First-principles data

We ran r²SCAN on PtNiSi2 [#26] and found that its energy of formation is -0.6 eV per atom.
We ran PBE on the N_O defect (site 5 of 6) in ordered Mg0.5Zn0.5O [#8] (5.56% N) and found that its net spin moment of the cell is 0.998 μB and its largest spin moment on one atom is 0.491 μB.
When a neutral B vacancy in MgB2TiO6 [R-3] (40-atom cell, from the pure elements) is calculated with LDA (remark: doubtful: it includes the strain energy of another functional's geometry), the defect formation energy is 10.8 eV.
We ran LDA on a (100)-oriented HInO2 surface [#31] (4.9 Å film) and found that its distance between the film's outermost nuclei is 3.440 Å.